Q: What does DD-r2SCAN give for the iridium interstitial in monoclinic hafnium dioxide in P21/c (net spin 1 μB at charge 0 and 0 μB at charge -1, in a metastable form at charge 0) (remark: one charge is never the lowest (negative U); such barriers missed their lab check, and real ones can be far lower)?
A: The height of the crossing point above the initial-state minimum in the configuration coordinate diagram, electron capture at q = 0 is 0.49 eV and the nonradiative electron capture barrier in the Marcus approximation, charge state 0 before capture is 0.51 eV.

Task: estimate the HISS result for a vacancy on the gallium sublattice next to a manganese-for-gallium substitution in gallium(III) nitride (net spin 4 μB at charge +1 and 5 μB at charge 0) (remark: a lower electronic state was found; the spin is unsure; from an extrapolated curve; such barriers missed their lab check, and real ones can be far lower).
Answer: height of the crossing point above the initial-state minimum in the configuration coordinate diagram, electron capture at q = +1 1.52 eV and classical hole capture barrier at charge 0 from the configuration coordinate diagram 0.03 eV

Task: estimate the r²SCAN result for interstitial Fe in beta-Si3N4 in P63/m (net spin 2 μB at charge 0 and 3 μB at charge -1, in a metastable form at charge 0) (remark: a lower electronic state was found; from an extrapolated curve; such barriers missed their lab check, and real ones can be far lower).
Answer: classical hole capture barrier at charge -1 from the configuration coordinate diagram 0.74 eV

Q: What does r²SCAN give for an indium-vacancy complex in silicon (net spin 0 μB at charge +1 and 1 μB at charge 0) (remark: it has rearranged away from the named sites; such barriers missed their lab check, and real ones can be far lower)?
A: The classical hole capture barrier at charge 0 from the configuration coordinate diagram is 0.33 eV and the hole capture barrier from Marcus theory (initial charge state 0) is 0.29 eV.